{"formula": "ThPb", "sg": "R-3m", "xc": "MVS", "remark": "doubtful", "DOS near EF (about ±0.2 eV) [states/eV per atom]": 0.681, "average Fermi velocity [10⁵ m/s]": 5.305}
{"formula": "TlTe (thallium monotelluride)", "sg": "I4/mcm", "case": "constrained to the TlSe lattice", "xc": "r2SCAN", "DOS near EF (about ±0.2 eV) [states/eV per atom]": 0.126}
{"formula": "Pt2Al3", "sg": "P-3m1", "xc": "LDA", "DOS near EF (about ±0.2 eV) [states/eV per atom]": 0.173}
{"formula": "NbRuIr2", "sg": "P4/mmm", "xc": "r2SCAN", "DOS near EF (about ±0.2 eV) [states/eV per atom]": 0.636, "average Fermi velocity [10⁵ m/s]": 5.343, "Poisson's ratio (Voigt–Reuss–Hill average)": 0.256, "polycrystalline longitudinal sound velocity [km s⁻¹]": 5.949, "transverse wave speed cT in a polycrystalline solid [km s⁻¹]": 3.406, "elastic-constant Debye temperature TD [K]": 459.4}
{"formula": "L12 PtCo3", "case": "(110) biaxial strain, ε∥ = -2.4%, ε⊥ = 0", "measured": "unstrained PtCo3 (hcp, P63/mmc): magnetic anisotropy constant 2 MJ/m³ (uniaxial Ku, rounded to one digit)", "xc": "PBEsol", "DOS near EF (about ±0.2 eV) [states/eV per atom]": 1.199, "average Fermi velocity [10⁵ m/s]": 3.165, "spin polarization around the Fermi energy [%]": -55.55, "highest spin magnetic moment among all atomic sites [μB]": 1.646, "magneto-crystalline anisotropy energy per atom (positive values indicate an easy axis) [meV per atom]": 0.113, "volumetric magnetocrystalline anisotropy Kmc (positive for easy axis, negative for easy plane) [MJ/m³]": 1.620}
{"formula": "Al3NiPt", "sg": "P3m1", "xc": "rSCAN", "DOS near EF (about ±0.2 eV) [states/eV per atom]": 0.194}
{"formula": "Nb8Au", "sg": "I4/mmm", "xc": "vdW-DF2", "DOS near EF (about ±0.2 eV) [states/eV per atom]": 1.006}
{"formula": "TiNb4C4", "sg": "I4/m", "case": "uniaxial [110] strain of -2%", "xc": "optB86b-vdW", "DOS near EF (about ±0.2 eV) [states/eV per atom]": 0.461}
{"formula": "CaMgAg2Al2", "sg": "P-3m1", "xc": "r2SCAN", "DOS near EF (about ±0.2 eV) [states/eV per atom]": 0.384}
{"formula": "NbSn2S5Se", "sg": "P3m1", "case": "uniaxial [11-20] strain of -2.25%", "xc": "LDA", "DOS near EF (about ±0.2 eV) [states/eV per atom]": 0.272}
{"formula": "Ag5PdAl", "sg": "P1", "case": "4 GPa", "xc": "optPBE-vdW", "DOS near EF (about ±0.2 eV) [states/eV per atom]": 0.305}
{"formula": "Ti2PBi", "sg": "P63/mmc", "xc": "HSE06", "DOS near EF (about ±0.2 eV) [states/eV per atom]": 0.271}
{"formula": "CoGe2 (cobalt digermanide)", "sg": "C2/m", "xc": "LDA", "DOS near EF (about ±0.2 eV) [states/eV per atom]": 0.503}
{"formula": "MoIrCo", "sg": "P21/m", "xc": "LDA", "DOS near EF (about ±0.2 eV) [states/eV per atom]": 0.898}
{"formula": "Cu2NiSn", "sg": "P4/mmm", "case": "-4.5% [110] uniaxial strain, lateral dimensions fixed", "xc": "PBEsol", "DOS near EF (about ±0.2 eV) [states/eV per atom]": 0.407, "average Fermi velocity [10⁵ m/s]": 7.443, "E(ε) − E(0) [meV per atom]": 24.83, "uniaxial stress (+ tensile, − compressive) [GPa]": -14.75}
{"formula": "Ba2NiPtRu2Ge4", "sg": "P-4m2", "case": "(001) biaxial strain, ε∥ = +2.25%, ε⊥ = 0", "xc": "optB88-vdW", "DOS near EF (about ±0.2 eV) [states/eV per atom]": 0.419}